Simulation summary

When the band of the antisymmetric C-H stretch of CH2 bonded to C and Ir (one mode per cell) at the reacting site after the step Ru(EtCp)2 → C14H17Ru* + H* (Ru(EtCp)2 dissociates at a C-H bond of an ethyl's CH3) on Ir(111) with 0.25 ML of O in fcc hollows, (2×2) (1.0 nm² cell) is calculated with r2SCAN+rVV10 (remark: not checked against measurements; the product may have lower forms), the infrared intensity I_⊥ (per cell, field perpendicular to the surface plane) is 1.9 km/mol. We ran DFT (r2SCAN) on Tc on Al's site in α-Al2O3 in R-3c (net spin 1 μB at charge -1 and 0 μB at charge -2) (remark: a lower electronic state was found; such values missed their lab check) and found that its PL FWHM (0 K, hole capture, initial charge -2) is 0.71 eV.